Computed values

Compound & Symmetry & Method & Density-of-states mass of the electrons in HSE06 [mₑ] \\
\hline
AlSi8As & R3m & HSE06 with spin-orbit coupling where it matters, at 300 K & 1.20 \\
rhombohedral Al2Si5C5N2 & R3m & HSE06 with spin-orbit coupling where it matters, at 300 K & 0.87 \\
tetragonal AlHg2CuS4 & I-4 & HSE06 with spin-orbit coupling where it matters, at 300 K & 0.16 \\
hexagonal barium diselenide (BaSe2) & P63/mmc & HSE06 with spin-orbit coupling where it matters, at 300 K & 1.82 \\